When an O atom (bonded to 1 Ga and 3 Zn; 3.26 Å from the defect) at interstitial H (charge -1; as H on metal; nearest metals Zn at 1.7 Å, Zn at 1.7 Å, Ga at 2.6 Å, Ga at 3.0 Å and Zn at 3.4 Å) in amorphous Ga-Zn oxide (Ga:Zn = 1:1) is calculated with HSE06 on r2SCAN geometries (remark: such values missed their lab check; a learned potential made the glass; the structure isn't a minimum in HSE06; usually not the lowest form at this charge; the sign means little, as η is near 1), the quadrupole coupling C_Q of ¹⁷O is 3.08 MHz.